First-principles data

Task: estimate the MS-B86bl result for Y2NiPdSi [Cm] (remark: doubtful: it includes the strain energy of another functional's geometry).
Answer: enthalpy of mixing ΔH_mix from the Immm end members Y2Ni2Si and Y2Pd2Si 1.565 meV atom⁻¹